Simulation summary

At the DFT-r2SCAN level, an ordered alloy with W on 1 of 16 Cu sites in Cu in Fm-3m (neutral Cu15W cell of symmetry Im-3m) shows a lattice constant a_avg expressed for the parent unit cell of 3.610 Å.
At the r2SCAN+rVV10 level, a bilayer of α-In2Se3-type Ga2Te3 (fourfold side down) with its upper layer shifted 5/6 of the cell's long diagonal from AbBcA AbBcA stacking (sites lettered from the bottom, anions in capitals, AbBcA BcCaB is at 1/3) (remark: not checked against measurements; rough, as the gap is nearly or fully closed; a layer's own planes slip at some shifts, so it may keep its form only by symmetry) shows an energy relative to the AbBcA BcCaB stacking of 25.87 meV per unit cell, a vertical separation between the closest atomic planes of neighboring layers of 3.571 Å and an electrostatic potential offset between vacuum plateaus (top minus bottom) of -1005.9 mV.
According to DFT-r2SCAN, the W–Ba complex (W_Hf–Ba_Hf) in m-HfO2 (most stable geometry for each charge state) (remark: the supercell may bias an open shell's anisotropy; not checked against measurements) has a lowest principal value of the elastic dipole tensor for q = -2, EF = E_VBM (positive = expansive) of 19.5 eV, a middle eigenvalue of the elastic dipole tensor, charge state -2, EF at the valence band maximum (positive for lattice expansion) of 23.9 eV and a largest principal value of the elastic dipole tensor in charge state -2 with the Fermi level at the VBM (positive for lattice expansion) of 35.6 eV.
At the DD-PBE0 on HSE06 geometries level, an interstitial Ir atom in alpha-Al2O3 in #167 (charge +2, spin 1/2, about Ci symmetry, nucleus: Ir with 6 O at 2.03 to 2.22 Å and 2 Al at 2.29 Å, part of the defect and with the most spin) (remark: transition-metal guests' couplings missed their lab check; much of the isotropic part may be the PAW potential's error; the PAW potential made test molecules' isotropic parts too large; the orbital term is left out, and may be large; the isotropic part lacks core polarization) shows an isotropic hyperfine constant a_iso of iridium-193 of 15.3 MHz.
According to HSE06 ΔSCF on r2SCAN+rVV10 geometries, a surface Cl atom (bonded to C of the adsorbate; 0.8 Å above the adsorbate-free surface's top heavy atom) beside reacted CF2 (turned into CClF2 (with Cl from the slab, on Si)) on Cl–Si(111) (one Si–Cl bond per top-layer atom) (adsorption density 0.87 nm⁻²) (remark: other products may be lower) has an EB(Cl 2p3/2) (adsorbate-free surface E_vac = 0, calibrated to one experimental line) of 205.13 eV.
At the CCSD(T)//ωB97X-D3(BJ) level, the gas-phase addition pathway from MoOCl3 + N2H4 to Mo(NH2NH)(OH)Cl3 (remark: not checked against measurements) shows an enthalpy of reaction at 298 K of -41.6 kJ mol⁻¹.
According to DFT-PBEsol, lutetium-doped HfO2 in the polar Pca2_1 phase, Lu on 6.25% of cation sites with compensating V_O on 1.56% of O sites (uniform cation-plane-crossing switching path through Pbcm (oxygen crosses), (001) film, ε_biax = 0%, one quasirandom Hf30Lu2O63 cell) (remark: the same calculation in r2SCAN+rVV10 missed its lab check; real films switch at far lower fields) has a forward intrinsic coercive field (maximum-slope estimate from the switching path) of 19.2 MV/cm and an intrinsic coercive field from the maximum slope of the switching path, backward of 18.8 MV/cm.
According to r2SCAN+rVV10, the band of the antisymmetric C-H stretch of CH2 bonded to C and N (one mode per cell) at the reacting site after the step O-H* + (O)2Hf(NEtMe)2* → (O)3Hf(NEtMe)* + HNEtMe (earlier: Hf(NEtMe)4 binds at O-H and loses NEtMe as HNEtMe, then the grafted group loses NEtMe as HNEtMe to another O-H) on a-SiO2 (4.1 OH/nm²) (computational cell 1.5 nm² in area) (remark: one small patch, and a learned potential made the glass; the product may have lower forms) has an average length of the stretching bonds of 1.097 Å and an interatomic force constant along the bond axis, from the Cartesian Hessian of 28.6 eV/Å².
According to optB86b-vdW on r2SCAN geometries, Sc impurity in WN in #221 (chemical potentials bounded by the elemental phases or spontaneous vacancy formation, competing compounds not considered) (remark: not checked against measurements; this route is in doubt) has an equilibrium activation energy for diffusion by the interstitial mechanism, relative to its most stable site (W-rich limit) of 7.22 eV and an equilibrium activation energy for diffusion by the interstitial mechanism, relative to its most stable site (N-rich limit) of 7.22 eV.
According to r2SCAN+rVV10, a surface Co atom (bonded to 9 Co, and to Zn of the adsorbate; level with the adsorbate-free surface's top heavy atom; one of 3 alike) beside reacted ZnMe2 (split into CH3Zn (on Co) and CH3 (on Co)) on bare Co(0001) (coverage 1.19 per nm²) (remark: other products may be lower) has a smallest bonded Co–Co distance of 2.39 Å, a Co-Co bond length (max) of 2.46 Å and a surface–adsorbate Co–Zn bond length of 2.53 Å.
According to r2SCAN+rVV10//rev-vdW-DF2, CH3CH(CH2)NC(CH3)NCH(CH3)CH3* dissociation to CH3CH(CH2)NC(CH2)NCH(CH3)CH3* and H* on NiSi(010) with mixed Ni/Si termination (indexed with b < a < c) (remark: not checked against measurements; the surface itself rearranges) has a ΔE_rxn (species adsorbed separately) of -0.36 eV.
At the HSE06 at r2SCAN's lattice level, the Si–N complex (Si_Y–N_O) in cubic Y2O3 (charge -2, C1 symmetry, local vibrational mode: the 2nd highest of 3, mainly a stretch of O-Si) (remark: its lab check passed, but had no case like this) shows a harmonic wavenumber of 711 cm-1.
At the r2SCAN+rVV10 on rev-vdW-DF2 geometries level, an ordered monolayer of the phosphonic acid C6H2F5O3P (R-PO(OH)2 → RPO3H* + ½ H2, R = pentafluorophenyl) on pristine Al(111) (grafting density 3.63 molecules/nm², 2 per simulation cell) (remark: not checked against measurements) shows a φ (uncoated substrate) of 4.16 eV.
At the RPBE//rev-vdW-DF2 level, HI on Si-terminated tetragonal MoSi2(112) with 5.6 preadsorbed I atoms per nm² (slab area 1.24 × 10⁻¹⁴ cm² per cell) (remark: the same calculation in rev-vdW-DF2 missed its lab check on clean surfaces; the surface itself rearranges; the search may have missed a lower arrangement of the layer) shows a chemisorption or physisorption energy (negative if bound) of 0.09 eV.
According to r2SCAN on HSE06 geometries, a vacancy of Ge next to interstitial H in alpha-quartz GeO2 in P3121 (charge 0, spin 1/2, about C1 symmetry, nucleus: H with 1 O at 0.97 Å, part of the defect, 2.2 Å from the atom with the most spin) has an isotropic ¹H HFCC a_iso of 0.52 MHz, an electron–nuclear dipolar coupling A_dip of ¹H (A∥ = A_iso + 2A_dip) of 5.93 MHz and a Voronoi spin population of the atom of -0.001 electrons.
According to harmonic transition-state theory on r2SCAN+rVV10//rev-vdW-DF2, the reaction Hf(N(CH3)2)3(NH)* → Hf(N(CH3)2)2(NH)* + N(CH3)2* on Hf/N-terminated HfN(100) (remark: the same calculation in rev-vdW-DF2 missed its lab check on barriers) has a decadic logarithm of the forward rate coefficient in s⁻¹ at 200 °C of 1.7, a decadic logarithm of the forward rate coefficient in s⁻¹ at 300 °C of 3.6, a decadic logarithm of the forward rate coefficient in s⁻¹ at 400 °C of 5.0 and a log10 kb (s⁻¹ per site, unit coverages) at 300 °C of 6.3.
According to DD-r2SCAN, an O substitutional in C in #227 (net magnetization 0 μB (q = 0), 1 μB (q = -1)) (remark: the spin is unsure; may be a broken-symmetry spin state; other motions may carry the capture; such barriers missed their lab check, and real ones can be far lower) has a non-radiative electron-capture barrier by Marcus theory, starting from charge state 0 of 1.37 eV.
According to PBE0-D3(BJ)//ωB97X-D3(BJ), the gas-phase protolysis Pt(CH3)3Cp + HCOOH → Pt(HCOO)(CH3)3 + CpH (remark: the same calculation in ωB97M-V missed its lab check on transition metals' reaction enthalpies) has an enthalpy of reaction at 298 K of 51.3 kJ mol⁻¹.
According to ωB97M-V/SMD//B3LYP-D4, the aqueous cleavage of the Si-H bond of Si-H on the dimer of a nine-atom cage cut from Si(100) and capped with H (a cluster model of silicon) by F⁻ (associative pathway, 3 additional explicit waters, etchant concentration 1 mol/L) (remark: this method missed its lab check) has a decadic logarithm of the Eyring–Polanyi rate per bond in s⁻¹ at 25 °C with etchant at 1 mol dm⁻³ of -11.5 and a log_10 of the per-bond second-order Eyring rate constant (M⁻¹ s⁻¹) at 25 °C in the dilute limit of -11.5.
According to DFT-r2SCAN, an O atom (bonded to 2 In and 2 Zn; 3.89 Å from the defect) at an O vacancy (charge +2; the missing O was bonded to 4 In; nearest metals In at 2.4 Å, In at 2.4 Å, In at 2.7 Å, In at 2.9 Å and Zn at 3.6 Å) in amorphous In-Zn oxide (In:Zn = 2:1) (remark: such values missed their lab check; a learned potential made the glass) has a C_Q(¹⁷O) of -2.33 MHz and a η (EFG) of 0.44.
According to rev-vdW-DF2, the AlI3 adsorbate on the aluminum-terminated (110) face of Al3Ti already covered by 17.1 additional aluminum atoms per square nanometer (slab area 1.4 × 10⁻¹⁴ cm² per cell) (remark: this method missed its lab check on clean surfaces; the surface itself rearranges) has a chemisorption or physisorption energy (negative if bound) of -1.53 eV.
At the HSE06 on r2SCAN geometries level, a Zn atom (bonded to 4 O; to 5 O without the defect; 2.03 Å from the defect) at an O vacancy holding one H (charge +1; as H on metal; the missing O was bonded to 4 Zn; nearest metals Zn at 1.9 Å, Zn at 2.0 Å, Zn at 2.0 Å, Zn at 2.4 Å and Zn at 3.1 Å) in non-crystalline Ga-Zn oxide of metal composition Ga:Zn = 1:5 (remark: such values missed their lab check; a learned potential made the glass) shows a ⁶⁷Zn quadrupole coupling C_Q (eQV_zz/h) of -24.0 MHz.
At the B3LYP-D4/C-PCM with no outer waters level, aqueous [Ag(C3H4N2)2]⁺ (linear, singlet, ligand bound by 2 ring N, protonated at ring N ×2; ligand, in any protonation state: pyrazole) shows a N–H bond length for the most positively charged H of 1.018 Å, a ZPE correction of 383.0 kJ mol⁻¹ and a coordination number of silver of 2.
According to r2SCAN on r2SCAN+rVV10 geometries, the reaction Ga-O + HCl → Ga-Cl + H-O of one molecule with one Ga-O bond in InGaZnO4 in non-crystalline form (mean value for 3 representative bonds) (remark: the same calculation in r2SCAN+rVV10 missed its lab check on reaction energies; a learned potential made the glass; the search is unsure in glasses with a metal; many such bonds gave no path; at some sites the attacked bond doesn't fully break; at some sites it includes a lasting rearrangement of the glass) has a net reaction energy E_rxn (reference: molecule in vacuum and empty glass matrix, negative values favorable) of 1.55 eV.